Computed values

r2SCAN+rVV10 on rev-vdW-DF2 geometries run on bare Ni(111), ordered monolayer of the alcohol C4H10O (R-OH → RO* + ½ H2, R = butyl), 4.81 molecules per nm², 1 per cell (remark: not checked against measurements; uncertain by about 0.2 μB) finished: spin moment change Δms of the FM slab on coating = -0.2 μB per molecule